Q: What does ωB97M-V/C-PCM//B3LYP-D4 give for the solution reaction H2O + Sn(OH)3(OSnF2(OH)) → SnF2(OH)2 + Sn(OH)4 (solvent: water) (undissociated molecules at 1 mol/L in pure water, no explicit solvent) (remark: checked against only a few measurements)?
A: The ΔG at 25 °C is -11.8 kJ/mol.

Q: What does PBEsol on r2SCAN geometries give for the recoil ejection of Si(OH)2 from the surface of amorphous SiO2 with 2.1 OSiMe3 and 2.1 OH per nm² (kick along the outward normal to the group Si(OH)2 as a whole, which has 2 Si-O bonds to the surface and whose Si lies 4.83 Å below the highest atom, 1.45 nm² cell at 0 K) (remark: not checked against measurements; a learned potential made the glass)?
A: The ΔE for removal of neutral Si(OH)2 to infinity (all atoms frozen) is 10.69 eV.